monoclinic AgZrTeO6 (space group C2/c, monoclinic)
functional: DFT-r2SCAN
sizes of spin moments (with spin-orbit coupling, Ag): 0.46 μB